Computed values

Mo(CO)3⁻ formation through loss of neutral C6H6 in DEA to gaseous Mo(C6H6)(CO)3 by r²SCAN-D4//ωB97X-D3(BJ) (remark: not checked against measurements) => E_th (thermochemical, 0 K) 1.14 eV
the gas-phase dissociative ionization e⁻ + Mo(C6H6) → Mo⁺ + C6H6 + 2 e⁻ by CCSD(T)//ωB97X-D3(BJ) (remark: not checked against measurements; some of this molecule's thresholds have a large triples correction) => E_th (thermochemical, 0 K) 8.39 eV
gas-phase dissociative ionization e⁻ + GeMe3(iPr) → GeMe3 + iPr⁺ + 2 e⁻ by r²SCAN-D4//ωB97X-D3(BJ) (remark: not checked against measurements) => E_th (thermochemical, 0 K) 10.24 eV
neutral F loss channel in DEA to gaseous SnF4(OH2) leaving SnF3(OH2)⁻ as a loosely bound complex by r²SCAN-D4//ωB97X-D3(BJ) (remark: not checked against measurements) => E_th (thermochemical, 0 K) 0.65 eV